Computed values

formula; case; method; remark; result
chlorinated monoclinic HfO2(-111), with 2.3 terminal Cl and 6.9 bridging Cl per nm²; reaction Cl* + Hf(NMe2)4 → NMe2* + HfCl(NMe2)3 (Hf(NMe2)4 = tetrakis(dimethylamido)hafnium), 1.31 nm² cell; optB88-vdW//r2SCAN+rVV10; "r2SCAN+rVV10 missed its lab check on barriers; a lower path may exist; includes the strain of a crowded layer"; "reaction barrier from the adsorbed state 1.29 eV; E_TS − E(separated reactants) 0.36 eV"
distorted cubic TaN(100), bare; reaction butanal → C4H7O* + H* (by C-H scission, with the H going to the surface's N), in-plane cell area 1.54 nm²; RPBE//r2SCAN+rVV10; "r2SCAN+rVV10 missed its lab check on barriers; its electronic state is in doubt; the ideal slab's distortion is peculiar to this cell"; E_TS − E(separated reactants) 0.30 eV
bare TiN(100); reaction NiCp2 → Ni(C5H5)* + C5H5* (NiCp2 = bis(cyclopentadienyl)nickel), 1.16 nm² cell; rev-vdW-DF2//r2SCAN+rVV10; not checked against measurements; ΔE, separated reactants → adsorbed products -3.05 eV
H-terminated 4H-SiC(0001) (one H per surface Si atom); reaction Si-H* + Mo(PhEt)2 → Si-Mo(PhEt)(PhEt·H)* (Mo(PhEt)2 = bis(ethylbenzene)molybdenum), surface cell area 0.98 nm², p = 10 Pa; transition-state theory on HSE06-D3(BJ)//r2SCAN+rVV10; "r2SCAN+rVV10 missed its lab check on sticking probabilities; a higher saddle may lie on the way; a lower path may exist; crowded by its periodic images; on the hexagonally stacked one of this polytype's two terraces; other bonds change too; with estimated vibrations"; log10 of the first-order rate constant for reaction of the adsorbed species, in s⁻¹, at 250 °C -15.3
clean (0001) surface of ruthenium; "reaction [C3H3N2]* + Ru(tmm)(CO)3 → [C3H3N2]Ru(tmm)(CO)2* + CO (Ru(tmm)(CO)3 = tricarbonyl(trimethylenemethane)ruthenium) at a full inhibitor layer of imidazole (bound by imidazole → C3H3N2* + ½ H2; 4.4 per nm²), surface cell area 1.57 nm², p = 10 Pa"; transition-state theory on r2SCAN+rVV10; "not checked against measurements; a spectator ligand has slipped on or left its metal; an unconfirmed saddle; the top may be a constrained point on the way into the layer; with estimated vibrations"; "log10(ν / s⁻¹) of the reaction out of the adsorbed state at 250 °C 12.5; log10 of the first-order rate constant for reaction of the adsorbed species, in s⁻¹, at 250 °C -1.4"
amorphous Al2O3 with 7.2 OH/nm²; "reaction WOCl4 → WOCl3* + Cl* at a full inhibitor layer of aniline (bound by aniline + OH* → C6H6N* + H2O; 4.5 per nm²), surface cell area 1.11 nm², p = 10 Pa"; transition-state theory on HSE06-D3(BJ)//r2SCAN+rVV10; "not checked against measurements; from a constrained structure, not a true saddle; its electronic state is in doubt; one patch of a glass that a learned potential made; the final products' energy is unknown; the slab has a lower form; with estimated vibrations"; "log10(net TOF / s⁻¹) at 250 °C, without competing reactions -37.0; log10(net TOF / s⁻¹) at 400 °C, without competing reactions -29.2; log10(net TOF / s⁻¹) at 550 °C, without competing reactions -24.2"
amorphous SiO2 with 4.1 OH/nm²; "reaction [C2H3O2]* + CoCp(CO)2 → [C2H3O2]Co(C5H5)(CO)* + CO (CoCp(CO)2 = dicarbonyl(cyclopentadienyl)cobalt) at a full inhibitor layer of acetic acid (bound by AcOH + OH* → C2H3O2* + H2O; 3.4 per nm²), in-plane cell area 1.45 nm²"; rev-vdW-DF2//r2SCAN+rVV10; "not checked against measurements; one patch of a glass that a learned potential made; the slab has a lower form"; "ΔE, separated reactants → adsorbed products 1.28 eV; E(separated products) − E(separated reactants) 1.65 eV"
a-MoO3 surface (4.1 OH nm⁻²) representing the native oxide of molybdenum; "reaction O-H* + Hf(NMe2)4 → O-Hf(NMe2)3* + HNMe2 (Hf(NMe2)4 = tetrakis(dimethylamido)hafnium) at a full inhibitor layer of bis(dimethylamino)dimethylsilane (bound by SiMe2(NMe2)2 + H* → SiC4H12N* + C2H7N; 2.0 per nm²), surface cell area 1.46 nm², p = 10 Pa"; transition-state theory on r2SCAN+rVV10; "not checked against measurements; from a constrained structure, not a true saddle; one patch of a glass that a learned potential made; the true top may be higher; with estimated vibrations"; lg of the reactive collision probability at the surface at 250 °C 0.0
clean (110) surface of tantalum; "reaction Ru(EtCp)2 → C14H17Ru* + H* (by C-H scission; Ru(EtCp)2 = bis(ethylcyclopentadienyl)ruthenium), in-plane cell area 1.23 nm²"; rev-vdW-DF2//r2SCAN+rVV10; not checked against measurements; ΔE, separated reactants → adsorbed products -4.07 eV
clean (110) surface of tungsten; "reaction Mo(cht)(CO)3 → Mo(cht)(CO)2* + CO* (Mo(cht)(CO)3 = tricarbonyl(cycloheptatriene)molybdenum) at a full inhibitor layer of aniline (bound by aniline → C6H6N* + ½ H2; 2.7 per nm²), in-plane cell area 1.48 nm²"; rev-vdW-DF2//r2SCAN+rVV10; not checked against measurements; ΔE, separated reactants → adsorbed products -1.33 eV
wurtzite CoO(0001) with 5.7 bridging OH per nm² (a model of native cobalt oxide); "reaction MoO2Cl2 → MoO2Cl* + Cl* at a full inhibitor layer of 3-hexyne (bound by hexyne + H* → C6H11*; 2.8 per nm²), in-plane cell area 1.40 nm²"; r2SCAN+rVV10; "not checked against measurements; other bonds change too"; ΔE, separated reactants → adsorbed products -1.25 eV
clean (110) surface of molybdenum; "Mo(CO)6 adsorbed on a full inhibitor layer of HCOOH (bound by HCOOH → CHO2* + ½ H2; 7.2 per nm²), less one molecule per cell,, in-plane cell area 1.54 nm²"; transition-state theory on rev-vdW-DF2//r2SCAN+rVV10; "not checked against measurements; with estimated vibrations"; decadic logarithm of the molecular desorption rate constant in s⁻¹ at 150 °C 11.4
Si(110) at 1 ML H coverage (one H on every top-layer Si); (cyclopentadienyl)tris(dimethylamido)hafnium adsorbed, surface cell area 1.25 nm², p = 10 Pa; transition-state theory on rev-vdW-DF2//r2SCAN+rVV10; not checked against measurements; log10 of the equilibrium fractional coverage by the intact molecule at 250 °C, ignoring reactions -10.3
clean (111) surface of copper; "reaction Ru(tmm)(CO)3 → Ru(tmm)(CO)2* + CO* (Ru(tmm)(CO)3 = tricarbonyl(trimethylenemethane)ruthenium) at a full inhibitor layer of HCOOH (bound by HCOOH → CHO2* + ½ H2; 6.7 per nm²), surface cell area 1.48 nm², p = 10 Pa"; transition-state theory on r2SCAN+rVV10; "not checked against measurements; a lower path may exist; from a constrained structure, not a true saddle; the inhibitors move aside, over an unknown barrier; the product can fall back, so it assumes a further step that takes 1 s; with estimated vibrations"; "log10(net TOF / s⁻¹) at 150 °C, without competing reactions -21.1; log10(net TOF / s⁻¹) at 250 °C, without competing reactions -19.6; log10(net TOF / s⁻¹) at 350 °C, without competing reactions -18.5"
clean (111) surface of iridium; reaction Hf(NMe2)4 → Hf(NMe2)3* + NMe2* (Hf(NMe2)4 = tetrakis(dimethylamido)hafnium), in-plane cell area 1.02 nm²; r2SCAN+rVV10; "this method missed its lab check on barriers; crowded by its periodic images; the saddle may be that of another motion"; "reaction barrier from the adsorbed state 0.81 eV; E_TS − E(separated reactants) -3.30 eV"
amorphous TiO2 with an OH density of 4.1 per nm², holding the product of O-H* + MoO2Br2 → O-MoO2Br* + HBr; reaction MoO2Br* + H2 → MoHO2* + HBr, surface cell area 1.46 nm², p = 10 Pa; transition-state theory on HSE06-D3(BJ)//r2SCAN+rVV10; "not checked against measurements; one patch of a glass that a learned potential made; the precursor's own reaction is doubtful"; "Arrhenius E_a of the reaction from the adsorbed state at 250 °C 1.25 eV; log10 of the first-order rate constant for reaction of the adsorbed species, in s⁻¹, at 250 °C -2.3; log10 of the reverse rate constant in s⁻¹ at 250 °C 7.1; Arrhenius activation energy for desorption of the gaseous product at 250 °C 0.39 eV; lg(k_des/s⁻¹) for gaseous product desorption, T = 250 °C 11.2; lg of the reactive collision probability at the surface at 250 °C -14.5"